## gas-phase dissociative electron attachment e⁻ + GeHEt → GeEt + H⁻
r2SCAN-D4//ωB97X-D3(BJ) results
remark: not checked against measurements
thermochemical onset at 0 K: 2.16 eV

## gas-phase dissociation C6H5F → Ph + F, parent molecule: fluorobenzene
PBE0-D3(BJ)//ωB97X-D3(BJ) results
remark: not checked against measurements
BDE(0 K): 5.37 eV